Computed values

When pyrochlore Hg2Nb2O7 (-0.5% biaxial strain in the (001) plane) is calculated with PBEsol, the softest optical mode frequency at q = 0 (negative if unstable) is -100.5 1/cm.
When an ultrathin sheet of GaTe is calculated with r2SCAN+D3(BJ), the mean in-plane stiffness (2D Young's modulus) is 65.69 N/m.
We ran EAM (force field) on Fe7Co5Ni2 [P2/m] (remark: without LO-TO splitting) and found that its maximum zone-center phonon frequency (no LO-TO splitting) is 305 1/cm.
We ran PBEsol on BaCuGaP2 [I-4m2] (+0.5% uniaxial strain along [100]) and found that its length of lattice vector c is 12.98 Å, its density is 5.591 g cm⁻³, its mean nearest-neighbor separation is 2.598 Å, its shortest bond length from Ga to its first coordination sphere is 2.424 Å and its maximum first-shell bond length around gallium is 2.431 Å.
When trigonal ZrVN2 [No. 164] (-3% biaxial strain in the (0001) plane) is calculated with SevenNet-l3i5 (machine-learned potential) (remark: without LO-TO splitting), the maximum zone-center phonon frequency (no LO-TO splitting) is 580 1/cm.
We ran revPBE on cubic Li3In [No. 225] (on the lattice of Li3Hg) (remark: without LO-TO splitting) and found that its maximum zone-center phonon frequency (no LO-TO splitting) is 407 1/cm.
We ran BLYP on rhombohedral Ti3W3Ru7 [No. 160] (+2.4% biaxial strain in the (0001) plane) and found that its density of electronic states g(E) within roughly 0.4 eV on either side of the Fermi level is 1.224 states/eV per atom.
We ran LDA on ZrWO5 [I4mm] (at 5 GPa) and found that its mean atomic volume is 18.5 A^3/atom.